Crystal; Symmetry; Case; Method; Remark; Isotropic hyperfine coupling constant of ¹⁷⁷Hf [MHz]; ¹⁷⁷Hf anisotropic hyperfine parameter b (A∥ = a + 2b) [MHz]
monoclinic HfO2; P21/c; Nb on Hf's site next to a vacancy of O, charge -2, spin 1/2, on the O site with 4 Hf at a mean 2.20 Å, about C1 symmetry, nucleus: Hf with 6 O at 2.01 to 2.31 Å, 3.1 Å from the atom with the most spin; r²SCAN on HSE06 geometries; "hardly checked against measurements for such a metal; the isotropic part lacks core polarization"; -18.9; 0.59